| compound | symmetry | method | result |
|---|---|---|---|
| Ca2Pd3AuSn4 | P-4m2, No. 115 | r2SCAN | average volume of calcium atoms by Bader partitioning 15.4 Å³; average volume of palladium atoms by Bader partitioning 24.5 Å³; average volume of gold atoms by Bader partitioning 26.3 Å³; average volume of tin atoms by Bader partitioning 24.1 Å³ |
| LiSbF4 | P213, No. 198 | r2SCAN | average volume of lithium atoms by Bader partitioning 2.9 Å³; average volume of antimony atoms by Bader partitioning 17.5 Å³; average volume of fluorine atoms by Bader partitioning 14.9 Å³ |
| C3H5N7O2 | Cc, No. 9 | r²SCAN+rVV10 | average volume of carbon atoms by Bader partitioning 6.9 Å³; average volume of hydrogen atoms by Bader partitioning 2.9 Å³; average volume of oxygen atoms by Bader partitioning 14.2 Å³; average volume of nitrogen atoms by Bader partitioning 13.1 Å³ |
| Sr2ZrIrO6 | I4/m, No. 87 | r2SCAN | average volume of strontium atoms by Bader partitioning 16.2 Å³; average volume of zirconium atoms by Bader partitioning 9.7 Å³; average volume of iridium atoms by Bader partitioning 11.8 Å³; average volume of oxygen atoms by Bader partitioning 12.8 Å³ |
| UNpBr6 | C2/m, No. 12 | r²SCAN+rVV10 | average volume of uranium atoms by Bader partitioning 22.6 Å³; average volume of neptunium atoms by Bader partitioning 22.0 Å³; average volume of bromine atoms by Bader partitioning 40.2 Å³ |
| Sr3Rh2Sb3 | Cmcm, No. 63 | r²SCAN+rVV10 | average volume of strontium atoms by Bader partitioning 19.9 Å³; average volume of rhodium atoms by Bader partitioning 25.7 Å³; average volume of antimony atoms by Bader partitioning 33.1 Å³ |
| Ba2CeFeO6 | Fm-3m, No. 225 | r²SCAN+U | average volume of barium atoms by Bader partitioning 22.4 Å³; average volume of cerium atoms by Bader partitioning 14.6 Å³; average volume of iron atoms by Bader partitioning 7.1 Å³; average volume of oxygen atoms by Bader partitioning 13.3 Å³ |
| RhIr2Al8 | Immm, No. 71 | r2SCAN | average volume of rhodium atoms by Bader partitioning 28.6 Å³; average volume of iridium atoms by Bader partitioning 37.8 Å³; average volume of aluminum atoms by Bader partitioning 7.4 Å³ |
| Mg5Pd6Zn | Immm, No. 71 | r2SCAN | average volume of magnesium atoms by Bader partitioning 5.4 Å³; average volume of palladium atoms by Bader partitioning 24.0 Å³; average volume of zinc atoms by Bader partitioning 12.6 Å³ |
| BaAsTeO6 | P312, No. 149 | r2SCAN | average volume of barium atoms by Bader partitioning 26.2 Å³; average volume of arsenic atoms by Bader partitioning 6.2 Å³; average volume of tellurium atoms by Bader partitioning 12.0 Å³; average volume of oxygen atoms by Bader partitioning 15.5 Å³ |
| Sr2CrMoO6 | P21/c, No. 14 | r²SCAN+U | average volume of strontium atoms by Bader partitioning 15.5 Å³; average volume of chromium atoms by Bader partitioning 7.4 Å³; average volume of molybdenum atoms by Bader partitioning 9.0 Å³; average volume of oxygen atoms by Bader partitioning 12.2 Å³ |
| VMo2Ir3 | Pmmm, No. 47 | r2SCAN | average volume of vanadium atoms by Bader partitioning 9.4 Å³; average volume of molybdenum atoms by Bader partitioning 12.6 Å³; average volume of iridium atoms by Bader partitioning 17.3 Å³ |
| Y3Ni2Au | P4/mmm, No. 123 | r2SCAN | average volume of yttrium atoms by Bader partitioning 15.7 Å³; average volume of nickel atoms by Bader partitioning 23.4 Å³; average volume of gold atoms by Bader partitioning 28.8 Å³ |
| C8H10Cl3PTi | P-1, No. 2 | r²SCAN+rVV10 | average volume of titanium atoms by Bader partitioning 9.0 Å³; average volume of carbon atoms by Bader partitioning 9.6 Å³; average volume of phosphorus atoms by Bader partitioning 22.4 Å³; average volume of hydrogen atoms by Bader partitioning 6.3 Å³; average volume of chlorine atoms by Bader partitioning 32.4 Å³ |
| La3BeCrS7 | P63, No. 173 | r2SCAN | average volume of lanthanum atoms by Bader partitioning 21.1 Å³; average volume of beryllium atoms by Bader partitioning 2.0 Å³; average volume of chromium atoms by Bader partitioning 9.6 Å³; average volume of sulfur atoms by Bader partitioning 27.7 Å³ |
| Sc2Pt4GaSi | Amm2, No. 38 | r2SCAN | average volume of scandium atoms by Bader partitioning 10.2 Å³; average volume of platinum atoms by Bader partitioning 21.6 Å³; average volume of gallium atoms by Bader partitioning 12.1 Å³; average volume of silicon atoms by Bader partitioning 10.7 Å³ |
| HfTaB2 | Amm2 | r2SCAN | average volume of hafnium atoms by Bader partitioning 12.4 Å³; average volume of tantalum atoms by Bader partitioning 14.7 Å³; average volume of boron atoms by Bader partitioning 10.5 Å³ |
| SrRh2Al2 | P4/nmm, No. 129 | r2SCAN | average volume of strontium atoms by Bader partitioning 17.6 Å³; average volume of rhodium atoms by Bader partitioning 29.7 Å³; average volume of aluminum atoms by Bader partitioning 9.0 Å³ |
| alluaudite NaMnFe2(PO4)3 | - | r²SCAN+U | average volume of sodium atoms by Bader partitioning 8.2 Å³; average volume of manganese atoms by Bader partitioning 10.4 Å³; average volume of iron atoms by Bader partitioning 7.9 Å³; average volume of phosphorus atoms by Bader partitioning 2.7 Å³; average volume of oxygen atoms by Bader partitioning 14.3 Å³ |
| Au2SnAs | R-3m, No. 166 | r2SCAN | average volume of gold atoms by Bader partitioning 23.1 Å³; average volume of tin atoms by Bader partitioning 20.0 Å³; average volume of arsenic atoms by Bader partitioning 18.5 Å³ |
| CaLa4Zn5 | P4/mmm | r2SCAN | average volume of calcium atoms by Bader partitioning 15.8 Å³; average volume of lanthanum atoms by Bader partitioning 25.7 Å³; average volume of zinc atoms by Bader partitioning 28.4 Å³ |
| LaB4 | P4/mbm, No. 127 | r2SCAN | average volume of lanthanum atoms by Bader partitioning 19.1 Å³; average volume of boron atoms by Bader partitioning 9.3 Å³ |
| Ba4PtI3 | P2/c | r²SCAN+rVV10 | average volume of barium atoms by Bader partitioning 31.8 Å³; average volume of platinum atoms by Bader partitioning 49.5 Å³; average volume of iodine atoms by Bader partitioning 54.9 Å³ |
| MgRuBi | I4/mmm, No. 139 | r2SCAN | average volume of magnesium atoms by Bader partitioning 6.3 Å³; average volume of ruthenium atoms by Bader partitioning 22.2 Å³; average volume of bismuth atoms by Bader partitioning 33.5 Å³ |